{"formula": "the reaction Ti(CH3)2Cp2(g) + 2 SiH3CH3(g) → TiSi2(s) + 14/3 CH3CCH(g) + 14/3 H2(g)", "xc": "r2SCAN+rVV10//rev-vdW-DF2", "remark": "this method missed its lab check, putting depositions too far uphill", "electronic reaction energy [eV]": 9.48, "reaction free energy with each gas at 1 bar (200 °C) [eV]": 4.42, "reaction free energy with each gas at 1 bar (300 °C) [eV]": 3.51, "reaction free energy with each gas at 1 bar (400 °C) [eV]": 2.59}
{"formula": "periclase (magnesia)", "case": "Ni dopant on a Mg site (Ni_Mg), charge 0, spin 1, about Oh symmetry, nucleus: O with 5 Mg at 2.10 Å and 1 Ni at 2.11 Å, 2.11 Å from the atom with the most spin, mean of 6 alike", "xc": "HSE06", "net p spin on the atom (in its PAW sphere) [electrons]": 0.037}
{"formula": "Sc at the Σ11 symmetric tilt grain boundary of bcc Mo with boundary plane (332) and tilt axis [1-10]", "case": "one solute atom per 0.93 nm²", "xc": "PBEsol", "remark": "only its sign in r2SCAN was checked against measurements", "Rice-Wang change in the work of separation per solute atom (negative if embrittling) (solute left where the cleavage finds it) [eV]": -0.45}
{"formula": "clean aluminum (111) surface", "case": "ordered monolayer of the phosphonic acid C12H27O3P (R-PO(OH)2 → RPO3H* + ½ H2, R = dodecyl), 3.63 molecules per nm², 1 per cell", "xc": "rev-vdW-DF2", "remark": "not checked against measurements", "work function of the uncoated surface [eV]": 4.28}
{"formula": "clean rhenium (0001) surface", "case": "ordered monolayer of the amine C18H39N (R-NH2 → RNH2*, R = octadecyl)", "xc": "optB88-vdW on rev-vdW-DF2 geometries", "remark": "not checked against measurements; a small difference, which magnifies errors", "reaction energy per added molecule (on going from 3.81 to 4.36 per nm², negative if favourable) [eV]": -1.8, "reaction energy per added molecule (on going from 4.36 to 5.08 per nm², negative if favourable) [eV]": -2.3}
{"formula": "a single Mo adatom at a B step (with a triangular microfacet) of Co(0001)", "xc": "RPBE", "energy at the step's foot relative to the terrace [eV]": -0.649}
{"formula": "reaction Al(C2H5)* → Al* + C2H5* on Al-terminated Al3Ti(110) precovered with 10.7 C per nm²", "case": "1.4 nm² cell", "xc": "RPBE//rev-vdW-DF2", "remark": "this method puts whole depositions too far uphill; the surface itself rearranges; the layer rearranges into a lower form than its reference; the layer has a lower arrangement that the search missed; may include a further rebuilding of the surface", "reaction energy (each species adsorbed separately) [eV]": 0.00}
{"formula": "rutile stannic oxide", "sg": "P42/mnm", "case": "Sc dopant on a Sn site (Sc_Sn), charge +1, spin 1, about C2v symmetry, nucleus: Sn with 6 O at 2.01 to 2.18 Å, 2.18 Å from the atom with the most spin, mean of 2 alike", "xc": "HSE06", "remark": "the isotropic part lacks core polarization", "principal ¹¹⁹Sn hyperfine value (smallest in size) [MHz]": 50.0, "principal ¹¹⁹Sn hyperfine value (middle in size) [MHz]": 53.1, "principal ¹¹⁹Sn hyperfine value (largest in size) [MHz]": 60.0}
{"formula": "aqueous conversion of [Ba(H2PO4)(H2O)8]⁺ (capped square antiprismatic, singlet, ligand bound by 1 phosphoryl O, protonated at phosphoryl O ×2) to [Ba(H2PO4)(H2O)6]⁺ (square antiprismatic, singlet, ligand bound by 1 phosphoryl O and 1 phosphoryl OH, protonated at coordinated phosphoryl O and phosphoryl O)", "case": "balanced by liquid water; ligand, in any protonation state: phosphate", "xc": "ωB97M-V/SMD//B3LYP-D4 with no outer waters", "remark": "not checked against measurements", "standard Gibbs energy change at 25 °C [kJ/mol]": -16.8}
{"formula": "hydrogen-terminated silicon (110) with one Si-H bond per top-layer atom", "case": "etch step (*Si)(*SiH)2SiH + Br2(g) → (*Si)(*SiH)2SiBr + HBr(g) (Br2 replacing H), 1.25 nm² cell", "xc": "r2SCAN+rVV10", "length of the new Si-Br bond in the product [Å]": 2.26}
{"formula": "W/N co-substituted TiO2 (α-PbO2 type, 16 f.u., 1 W replacing Ti and 2 N replacing O)", "case": "lowest arrangement found, stress-free", "xc": "LDA", "remark": "the same calculation in r2SCAN+rVV10 missed its lab check; these methods wrongly put other TiO2 phases below rutile; the α-PbO2-type cell's phonons weren't tested", "energy relative to the rutile phase [meV per formula unit]": -23.6}
{"formula": "Rh/Pt(111) (single adatom, B step, triangular microfacet)", "xc": "PBEsol", "remark": "the same calculation in r2SCAN+rVV10 missed its lab check on metal adatoms; functionals disagree on its spin", "adsorption energy at the step's foot, from the free atom (negative if bound) [eV]": -5.656}